Relaxed structures from a DFT study of these cases:
- a Si dangling bond (backed by two Si and one O) with added OH near the interface of HfO2/SiO2 on Si(001)
- a Si dangling bond (backed by two Si and one O) near the interface of HfO2/SiO2 on Si(001)

They can include metastable forms and reference structures, such as a clean host or a free molecule. Learned potentials proposed many of the starting structures, and made any amorphous part.

A periodic cell (H4Hf33O131Si122), relaxed in r2SCAN:
290
Lattice="10.8885 0 0 0 10.8885 0 1.0762 -0.3654 37.9438" pbc="T T T"
O 2.856 2.733 0.129
O 8.316 8.112 0.186
Si 9.463 9.264 0.25
Si 4.035 3.858 0.273
Si 1.596 1.732 0.401
Si 2.015 7.056 0.357
Si 4.124 9.377 0.401
Si 7.502 1.789 0.547
Si 7.199 6.968 0.483
Si 9.179 3.568 0.581
Si 0.248 8.146 1.526
Si 2.828 0.044 1.588
Si 5.673 2.777 1.639
Si 8.481 0.014 1.698
Si 3.03 5.465 1.706
Si 5.633 8.178 1.746
Si 0.1 2.759 1.835
Si 8.309 5.377 1.777
Si 4.268 1.37 2.959
Si 9.788 6.788 2.979
Si 1.534 9.529 2.984
Si 7.035 9.565 3.037
Si 6.93 4.097 3.145
Si 1.56 4.156 3.053
Si 4.342 6.793 3.128
Si 9.782 1.291 3.178
Si 5.629 0.023 4.371
Si 2.929 2.734 4.36
Si 8.35 2.701 4.429
Si 0.215 5.486 4.427
Si 2.912 8.185 4.376
Si 8.409 8.161 4.356
Si 5.646 5.455 4.528
Si 0.256 10.831 4.479
Si 1.606 1.369 5.774
Si 6.98 1.358 5.772
Si 4.25 4.072 5.794
Si 9.734 4.088 5.764
Si 1.568 6.841 5.773
Si 7.06 6.832 5.793
Si 4.285 9.539 5.753
Si 9.736 9.493 5.786
Si 2.95 0.015 7.149
Si 8.361 -0.009 7.105
Si 0.214 2.724 7.122
Si 5.636 2.724 7.131
Si 2.91 5.467 7.126
Si 5.663 8.186 7.128
Si 8.393 5.446 7.154
Si 0.206 8.155 7.156
Si 4.313 1.374 8.518
Si 9.716 1.357 8.468
Si 1.561 4.111 8.486
Si 6.998 4.079 8.491
Si 4.294 6.805 8.485
Si 9.744 6.804 8.531
Si 1.57 9.525 8.492
Si 7.027 9.542 8.498
Si 11.056 -0.024 9.825
Si 8.347 2.703 9.846
Si 2.954 2.78 9.833
Si 5.693 0.02 9.864
Si 5.648 5.442 9.857
Si 11.097 5.439 9.881
Si 2.95 8.177 9.852
Si 8.367 8.173 9.874
Si 1.561 1.377 11.072
Si 9.682 4.08 11.193
Si 1.584 6.818 11.216
Si 6.988 6.812 11.222
Si 4.352 9.533 11.196
Si 7.026 1.356 11.284
Si 4.316 4.102 11.271
Si 9.705 9.533 11.265
Si 2.966 0.083 12.404
Si 11.059 2.653 12.432
Si 2.964 5.512 12.605
Si 8.338 5.457 12.577
Si 5.678 8.18 12.632
Si 11.109 8.171 12.58
Si 8.328 -0.042 12.696
Si 5.676 2.726 12.658
Si 1.527 4.038 13.712
Si 1.667 9.605 13.751
Si 4.278 1.31 13.935
Si 9.784 1.322 13.93
Si 9.732 6.813 13.936
Si 7.011 4.118 14.033
Si 4.251 6.917 14.049
Si 6.999 9.48 14.158
Si 2.621 2.516 15.07
Si 10.937 5.18 15.077
Si 0.556 0.183 15.17
Si 8.727 2.965 15.193
Si 3.276 8.771 15.228
Si 5.092 10.398 15.246
Si 5.846 5.765 15.315
Si 8.239 7.845 15.464
O 1.566 1.389 15.617
O 9.844 4.081 15.684
O 7.058 6.762 15.771
H 0.842 5.807 16.158
O 3.05 3.338 16.406
O 8.176 2.186 16.521
H 5.367 -0.057 16.647
O 11.194 10.247 16.571
O 5.1 5.416 16.722
O 2.486 8.651 16.695
O 8.907 8.104 16.951
Si 1.28 9.362 17.544
O 6.47 3.562 17.883
Si 7.851 2.726 18.013
Si 2.584 3.388 17.956
O 10.022 5.919 17.985
O 1.06 3.983 18.079
Si 5.305 4.657 18.124
Si 9.78 7.509 18.195
O 11.22 8.247 18.233
O 9.216 3.479 18.507
O 2.674 1.902 18.562
O 3.819 4.216 18.639
Si 10.493 4.503 18.646
O 1.959 10.265 18.703
O 7.432 1.518 18.976
O 5.939 5.582 19.294
Si 2.063 0.771 19.525
O 8.997 7.748 19.626
O 11.451 1.295 19.89
O 6.66 10.085 19.985
O 10.718 4.761 20.217
Si 7.526 0.559 20.258
O 9.124 0.274 20.433
Si 6.38 5.201 20.808
O 2.929 0.599 20.874
Si 10.385 1.05 21.053
O 7.825 4.545 21.081
Si 9.192 8.005 21.221
Hf 5.992 8.815 21.316
O 5.278 4.168 21.439
O 6.376 6.675 21.508
O 10.362 8.969 21.578
O 7.075 1.222 21.652
O 3.248 5.773 21.662
Hf 9.713 4.481 21.826
O 10.025 2.434 21.897
O 4.139 8.247 21.878
O 9.318 6.596 22.077
O 1.541 7.71 22.15
O 7.853 8.585 22.052
O 2.844 3.158 22.169
Si 3.882 4.38 22.193
O 11.036 0.296 22.334
Si 3.006 7.2 22.368
O 5.384 10.294 22.577
Hf 3.142 1.05 22.788
O 11.286 4.83 23.144
Hf 0.685 9.249 23.12
Hf 7.577 6.653 23.33
O 2.576 9.971 23.286
Hf 6.572 0.865 23.538
O 4.897 1.975 23.582
O 1.583 1.828 23.733
O 6.464 5.025 23.818
O 3.833 4.617 23.851
O 8.853 4.881 23.948
Hf 10.428 1.555 23.955
O 8.402 1.999 24.006
O 3.339 7.224 24.043
O 5.873 7.633 24.035
Hf 4.43 9.21 24.125
Hf 1.838 3.843 24.172
Hf 10.422 6.048 24.732
O 11.454 7.844 24.657
O 10.626 10.617 24.731
O 8.722 7.468 24.786
O 6.212 10.162 24.893
Hf 7.496 3.623 25.011
Hf 5.033 5.941 24.982
O 3.709 0.352 25.054
O 10.991 3.088 25.256
O 6.574 1.688 25.546
O 1.372 5.496 25.465
Hf 4.535 2.216 25.718
O 2.709 3.026 25.897
O 5.58 4.028 25.929
Hf 2.148 7.333 26.006
O 3.708 8.788 26.027
O 6.691 6.289 26.322
O 3.752 6.04 26.504
O 8.595 9.785 26.52
O 9.782 6.01 26.607
Hf 6.81 -0.23 26.757
O 1.447 0.791 26.846
Hf 8.29 7.602 26.782
Hf 10.514 10.436 26.785
O 7.988 3.773 26.903
O 1.273 9.135 26.864
Hf 3.012 10.489 26.901
O 9.916 1.468 27.031
Hf 0.931 2.73 27.155
O 4.682 0.906 27.349
O 6.487 8.832 27.557
Hf 6.501 4.932 27.89
O 9.965 7.96 28.017
O 1.935 6.918 28.065
O 7.257 1.148 28.19
O 10.381 3.93 28.201
O 2.233 3.806 28.314
Hf 8.868 2.51 28.375
O 4.897 3.685 28.453
Hf 3.371 5.487 28.488
O 8.016 6.187 28.547
Hf 9.948 5.871 28.748
O 5.215 6.405 28.845
O 2.766 9.733 28.861
O 10.613 10.349 28.869
Hf 0.827 8.528 28.972
Hf 5.588 1.893 29.202
O 0.916 1.884 29.342
O 7.292 3.487 29.4
Hf 5.755 8.345 29.389
O 5.399 10.503 29.657
O 3.718 1.524 29.893
O 11.061 6.954 30.11
Hf 2.347 2.988 30.197
O 9.269 1.896 30.269
O 2.89 5.133 30.373
O 7.371 8.22 30.367
Hf 3.594 10.378 30.517
Hf 10.893 0.506 30.578
O 9.53 4.679 30.743
O 4.397 8.49 30.891
O 0.919 9.379 30.879
O 5.847 2.513 31.235
Hf 7.92 3.264 31.389
O 1.935 0.877 31.599
O 1.049 3.704 31.653
Si 7.703 8.422 31.935
Si 10.571 4.52 31.961
O 3.499 3.404 32.057
O 7.06 4.945 32.068
Hf 11.159 7.886 32.134
O 9.167 7.864 32.195
O 9.876 0.107 32.269
O 2.389 7.234 32.255
O 7.455 9.972 32.304
Si 4.823 2.618 32.505
Hf 2.51 5.207 32.454
O 7.808 1.729 32.631
O 11.229 5.834 32.618
O 3.198 9.857 32.694
O 6.497 7.607 32.755
Si 8.404 0.264 32.911
O 4.248 1.138 32.881
O 4.714 5.965 32.94
Si 2.735 0.495 32.988
Hf 4.048 7.976 32.967
O 9.756 3.609 33.07
Si 6.364 5.954 33.087
O 5.427 3.342 33.837
O 11.186 8.729 33.928
O 1.91 0.797 34.306
O 2.424 5.209 34.416
O 8.265 0.084 34.537
O 7.174 5.841 34.5
Si 9.983 3.459 34.729
O 3.389 7.63 34.811
O 11.507 2.906 35.067
O 9.239 7.479 35.236
O 8.802 2.52 35.281
O 3.479 2.554 35.322
O 9.627 4.93 35.281
Si 1.95 1.971 35.436
Si 5.104 2.819 35.363
Si 2.423 6.462 35.435
Si 10.739 8.145 35.356
Si 7.805 1.264 35.536
O 6.199 1.6 35.495
Si 8.468 6.073 35.468
O 11.803 6.984 35.728
O 5.431 3.817 36.613
O 10.792 9.228 36.598
O 1.855 1.277 36.897
O 2.862 5.898 36.897
O 8.096 0.756 37.047
O 7.85 5.997 36.968
O 5.91 9.578 36.983
H 6.672 10.163 37.09
H 10.743 3.631 37.2
O 4.116 7.892 37.869

A periodic cell (H4Hf33O131Si122), relaxed in HSE06:
290
Lattice="10.8885 0 0 0 10.8885 0 1.0762 -0.3654 37.9438" pbc="T T T"
O 2.86 2.719 0.164
O 8.321 8.103 0.222
Si 4.036 3.843 0.294
Si 9.468 9.252 0.27
Si 1.603 1.717 0.422
Si 2.016 7.051 0.372
Si 4.123 9.373 0.426
Si 7.202 6.962 0.504
Si 7.501 1.78 0.573
Si 9.174 3.554 0.615
Si 0.25 8.136 1.545
Si 2.831 0.037 1.614
Si 8.482 0.002 1.714
Si 5.672 2.768 1.663
Si 3.029 5.456 1.717
Si 8.308 5.369 1.798
Si 5.635 8.171 1.762
Si 0.102 2.745 1.852
Si 4.269 1.363 2.979
Si 9.79 6.78 2.992
Si 1.533 9.52 3
Si 1.56 4.147 3.063
Si 4.342 6.782 3.138
Si 7.036 9.556 3.051
Si 9.782 1.28 3.191
Si 6.928 4.091 3.161
Si 5.631 0.015 4.381
Si 2.928 2.729 4.37
Si 8.351 2.693 4.435
Si 0.216 5.477 4.435
Si 2.914 8.177 4.384
Si 8.41 8.152 4.365
Si 5.645 5.449 4.539
Si 0.257 10.822 4.49
Si 1.606 1.362 5.78
Si 6.982 1.351 5.777
Si 4.249 4.066 5.801
Si 9.734 4.079 5.768
Si 1.568 6.834 5.777
Si 7.061 6.825 5.798
Si 4.287 9.531 5.758
Si 9.737 9.484 5.792
Si 2.952 0.008 7.149
Si 8.363 -0.015 7.105
Si 0.214 2.718 7.123
Si 5.637 2.716 7.132
Si 2.91 5.461 7.127
Si 5.663 8.18 7.129
Si 8.395 5.438 7.154
Si 0.207 8.147 7.157
Si 4.314 1.368 8.516
Si 9.717 1.351 8.465
Si 1.561 4.105 8.482
Si 6.999 4.072 8.487
Si 4.295 6.8 8.482
Si 9.745 6.796 8.528
Si 1.571 9.519 8.488
Si 7.028 9.537 8.494
Si 11.057 -0.031 9.815
Si 8.348 2.697 9.839
Si 2.955 2.776 9.825
Si 5.648 5.436 9.848
Si 2.953 8.172 9.845
Si 5.694 0.015 9.857
Si 11.099 5.433 9.874
Si 8.368 8.167 9.865
Si 1.561 1.371 11.058
Si 9.683 4.076 11.182
Si 1.586 6.813 11.204
Si 6.987 6.807 11.207
Si 4.355 9.527 11.187
Si 7.027 1.35 11.274
Si 4.316 4.098 11.258
Si 9.706 9.528 11.252
Si 2.968 0.08 12.386
Si 11.06 2.646 12.415
Si 5.676 2.722 12.641
Si 2.968 5.51 12.589
Si 8.339 5.455 12.557
Si 5.681 8.173 12.617
Si 11.11 8.166 12.562
Si 8.33 -0.048 12.68
Si 1.529 4.035 13.687
Si 1.67 9.6 13.728
Si 4.278 1.306 13.915
Si 9.783 1.317 13.91
Si 9.73 6.81 13.913
Si 7.012 4.117 14.008
Si 4.256 6.914 14.035
Si 7.004 9.471 14.136
Si 2.621 2.514 15.046
Si 10.933 5.173 15.045
Si 0.56 0.18 15.142
Si 8.723 2.962 15.166
Si 3.282 8.771 15.202
Si 5.097 10.392 15.215
Si 5.855 5.761 15.297
Si 8.243 7.841 15.447
O 1.565 1.388 15.577
O 9.838 4.078 15.642
O 7.063 6.761 15.745
H 0.829 5.794 16.134
O 3.037 3.331 16.387
O 8.171 2.194 16.498
O 11.208 10.25 16.545
H 5.374 -0.069 16.616
O 5.123 5.403 16.706
O 2.499 8.662 16.671
O 8.913 8.097 16.934
Si 1.293 9.37 17.518
Si 2.579 3.392 17.936
O 6.469 3.546 17.885
Si 7.859 2.724 17.993
O 10.039 5.93 17.98
O 1.063 3.997 18.068
Si 5.311 4.647 18.111
Si 9.793 7.518 18.179
O 11.231 8.257 18.202
O 9.217 3.493 18.472
O 2.657 1.911 18.551
O 3.821 4.212 18.61
Si 10.496 4.51 18.633
O 1.967 10.271 18.68
O 7.464 1.513 18.96
O 5.939 5.567 19.286
Si 2.059 0.773 19.509
O 9.024 7.765 19.614
O 11.444 1.275 19.881
O 6.659 10.092 19.971
Si 7.528 0.561 20.248
O 10.704 4.745 20.205
O 9.12 0.27 20.446
Si 6.372 5.2 20.804
O 2.925 0.612 20.856
Si 10.385 1.044 21.051
O 7.813 4.548 21.09
Si 9.196 8.001 21.213
Hf 5.991 8.814 21.294
O 5.267 4.179 21.439
O 6.365 6.674 21.497
O 7.065 1.226 21.635
O 10.353 8.961 21.61
O 3.242 5.784 21.671
Hf 9.707 4.48 21.82
O 10.029 2.429 21.891
O 4.146 8.252 21.878
O 7.847 8.57 22.028
O 9.311 6.589 22.06
O 2.841 3.174 22.174
Si 3.877 4.394 22.198
O 1.552 7.728 22.152
O 11.039 0.297 22.332
Si 3.012 7.213 22.372
O 5.412 10.276 22.576
Hf 3.128 1.061 22.769
O 11.269 4.824 23.147
Hf 0.693 9.257 23.127
Hf 7.571 6.653 23.319
O 2.59 9.984 23.279
Hf 6.573 0.869 23.524
O 4.883 1.956 23.571
O 1.578 1.842 23.72
O 6.463 5.031 23.828
Hf 10.431 1.566 23.947
O 3.833 4.625 23.852
O 8.847 4.886 23.943
O 8.4 2.006 24.002
O 3.344 7.236 24.044
O 5.875 7.629 24.042
Hf 4.438 9.217 24.126
Hf 1.836 3.852 24.177
Hf 10.417 6.055 24.727
O 11.454 7.851 24.66
O 10.635 10.636 24.734
O 8.718 7.458 24.779
O 6.214 10.177 24.895
Hf 7.492 3.63 25.017
Hf 5.036 5.941 24.992
O 3.706 0.351 25.069
O 10.998 3.084 25.259
O 6.567 1.7 25.525
O 1.368 5.507 25.453
Hf 4.53 2.209 25.705
O 2.707 3.028 25.892
O 5.577 4.029 25.934
Hf 2.149 7.338 26.009
O 3.703 8.795 26.025
O 6.69 6.292 26.333
O 3.747 6.048 26.508
O 8.605 9.787 26.519
O 9.781 6.018 26.604
Hf 6.822 -0.224 26.755
Hf 8.296 7.601 26.781
Hf 10.524 10.449 26.789
O 1.454 0.794 26.861
O 7.979 3.775 26.912
O 1.277 9.142 26.872
Hf 3.016 10.491 26.912
O 9.926 1.477 27.047
Hf 0.933 2.731 27.161
O 4.686 0.922 27.348
O 6.502 8.847 27.567
Hf 6.506 4.94 27.901
O 9.971 7.953 28.018
O 1.934 6.92 28.064
O 7.254 1.162 28.182
O 10.38 3.935 28.205
O 2.238 3.805 28.32
Hf 8.867 2.518 28.382
O 4.904 3.704 28.477
Hf 3.374 5.49 28.493
O 8.023 6.194 28.547
Hf 9.955 5.881 28.745
O 5.212 6.422 28.848
O 2.772 9.733 28.874
O 10.62 10.347 28.869
Hf 0.83 8.531 28.976
Hf 5.589 1.899 29.205
O 0.918 1.89 29.361
O 7.295 3.487 29.413
Hf 5.765 8.358 29.398
O 5.398 10.509 29.652
O 3.724 1.53 29.901
O 11.06 6.958 30.112
Hf 2.352 2.995 30.205
O 9.262 1.886 30.268
O 2.883 5.131 30.374
O 7.374 8.239 30.383
Hf 3.602 10.387 30.527
Hf 10.892 0.505 30.581
O 9.543 4.657 30.775
O 4.417 8.51 30.907
O 0.908 9.378 30.882
O 5.858 2.504 31.249
Hf 7.926 3.262 31.4
O 1.941 0.868 31.607
O 1.069 3.704 31.674
Si 7.717 8.43 31.948
Si 10.589 4.51 31.986
O 3.519 3.416 32.053
O 7.071 4.939 32.095
Hf 11.167 7.883 32.142
O 9.178 7.871 32.196
O 9.886 0.114 32.276
O 2.407 7.238 32.264
O 7.472 9.975 32.329
Si 4.829 2.618 32.513
Hf 2.525 5.213 32.46
O 7.829 1.733 32.646
O 11.249 5.833 32.617
O 3.21 9.863 32.703
O 6.519 7.608 32.768
Si 8.421 0.269 32.928
O 4.243 1.144 32.884
Si 2.738 0.495 32.997
O 4.737 5.979 32.956
Hf 4.062 7.981 32.978
O 9.794 3.607 33.109
Si 6.385 5.96 33.105
O 5.422 3.331 33.852
O 11.185 8.717 33.942
O 1.917 0.801 34.315
O 2.441 5.223 34.421
O 7.191 5.849 34.518
O 8.285 0.09 34.552
Si 10.007 3.455 34.765
O 3.407 7.639 34.821
O 11.528 2.902 35.112
O 3.493 2.533 35.347
O 8.831 2.51 35.308
O 9.632 4.92 35.315
O 9.258 7.467 35.26
Si 5.114 2.805 35.379
Si 2.444 6.471 35.443
Si 10.752 8.138 35.373
O 6.221 1.6 35.5
Si 1.964 1.956 35.461
Si 8.48 6.068 35.492
Si 7.824 1.264 35.555
O 11.825 6.989 35.74
O 5.435 3.792 36.636
O 10.798 9.213 36.621
O 1.876 1.252 36.916
O 2.877 5.909 36.906
O 7.856 5.998 36.988
O 5.9 9.574 37.007
O 8.096 0.76 37.069
H 6.659 10.16 37.106
H 10.729 3.613 37.23
O 4.111 7.894 37.906
